Simulation summary

Ga<sub>15</sub>BiSb<sub>16</sub> [I-43m] by r2SCAN+rVV10 → mass density 5.64 g cm⁻³, decomposition energy ΔE<sub>d</sub> (compound minus competing phases) 44 meV atom⁻¹, cohesion energy 3.03 eV per atom
FeAlO<sub>3</sub> [C2/m] by r2SCAN+U → mass density 4.30 g cm⁻³, decomposition energy ΔE<sub>d</sub> (compound minus competing phases) 63 meV atom⁻¹